First-principles data

compound  space group  case  method  remark  result
monoclinic Sn₃SeTe₂  C2/c  -2.4% biaxial strain in the (001) plane  PET-OMAD-S (machine-learned potential)  -  volume 29 A^3/atom
Mg4ZnHgAs4  P3m1  -3% uniaxial strain along [0001]  TASK  -  calculated minimum vertical band gap 1.081 eV
monoclinic HfSnPt₂Se₈  P2/m  +1.5% biaxial strain in the (001) plane, other dimensions held  DFT (LDA)  -  calculated E_g 0.2 eV
rhombohedral Cr₃GaTiSe₈  R3m  spins 120° order  DFT-PBEsol  -  net magnetic moment μ 0.0 μB per atom
tetragonal PdSi₂  I4/mmm  -  DFT-r2SCAN  -  volume 15 A^3/atom
trigonal Ga₆NP₄As  P3m1  at 10 GPa  DFT-HSE06  doubtful: the run may have ended in a false, metastable or unconverged electronic or spin state  calculated E_g 0.2 eV
Ir2Ni  P-3m1  -  N12  -  volume 13 A^3/atom
triclinic CdBiAsO₅  P-1  -  DFT-HSE06  -  calculated minimum vertical band gap 4.618 eV
tetragonal Ti₅WFe₄  P4/mmm  at 4 GPa  DFT-PBEsol  -  single-crystal elastic constant C33 346.0 GPa; single-crystal elastic constant C44 79.98 GPa; Voigt-Reuss-Hill Poisson ratio ν_VRH 0.327; longitudinal acoustic velocity (polycrystalline average) 6.367 km/s; transverse acoustic velocity v_T in polycrystalline form 3.228 km/s; Debye temperature from elastic constants 459.9 K
tetragonal Fe₂NiZnC  P4/mmm  -  PET-OMat-S (machine-learned potential)  -  ΔH_f 0.0 eV/atom
monoclinic MgZr₂N  C2/m  -  DFT-HSE06  -  electronic DOS in a window of about ±0.2 eV centered on the Fermi energy 0.446 states/eV per atom; Fermi velocity averaged over the Fermi surface 4.152 10⁵ m/s
monoclinic Sb₄SSe₅  C2/m  -1.2% biaxial strain in the (001) plane  DFT-r2SCAN  -  length of lattice vector a 18.17 angstrom; b-axis length 4.002 angstrom; cell parameter along the c axis 8.054 angstrom; density 5.286 g/cm³; mean NN distance 2.657 angstrom; shortest Se nearest-neighbour distance 2.565 angstrom
VSnTeS2Se  Cm  on the lattice of NbSnTeS2Se  DFT (LDA)  -  net magnetic moment μ 0.1 μB per atom
trigonal W₂Mo₂SSe₇  P3m1  +1.5% biaxial strain in the (0001) plane  DFT (LDA)  doubtful: the gap is so narrow that the bands may be inverted  hole effective mass (harmonic mean over directions) 1.042 mₑ
trigonal Sn₂PtTe₆  P-3m1  -1.2% biaxial strain in the (10-10) plane  r2SCAN+rVV10  -  cell parameter along the c axis 18.01 angstrom; density 7.543 g/cm³; mean NN distance 2.869 angstrom; shortest Te nearest-neighbour distance 2.708 angstrom; first-shell Te bond distance (max.) 3.560 angstrom; out-of-plane strain ε_⊥ for the (10-10) orientation 0.979 %
orthorhombic LaCuAg₃Si₂  Amm2  -  PET-OMat-S (machine-learned potential)  -  B_0 91 GPa
orthorhombic Nb₈Rh  Fmmm  -  r2SCAN+SOC  -  calculated E_g 0.0 eV
CrTa4NbSi6  P2/m  -  PBEsol+DMFT  -  calculated E_g 0.0 eV
tetragonal KLaSn₂O₆  I-42m  -2% biaxial strain in the (001) plane  MACE-MPA-0 (machine-learned potential)  -  strain energy per atom 8.750 meV/atom; average in-plane stress (tensile positive) -5.336 GPa
tetragonal Pb₂SnSiP₄  I-4  -  r2SCAN+rVV10  -  calculated E_g 0.3 eV
tetragonal PtPd₂Mg  P4/mmm  -  TM  -  electronic DOS in a window of about ±0.4 eV centered on the Fermi energy 0.826 states/eV per atom
Mn2Pd3Ge  P-3m1  at 6 GPa  MACE-MPA-0 (machine-learned potential)  -  volume 15 A^3/atom
Hf5MnRh4  P4/mmm  -  PET-OMat-S (machine-learned potential)  -  single-crystal elastic constant C44 55.91 GPa; Voigt-Reuss-Hill Poisson ratio ν_VRH 0.371; longitudinal acoustic velocity (polycrystalline average) 4.272 km/s; transverse acoustic velocity v_T in polycrystalline form 1.935 km/s; Debye temperature from elastic constants 252.5 K
tetragonal CeLi₂Au₃  P4/mmm  -  DFT-r2SCAN  -  ΔH_f -0.6 eV/atom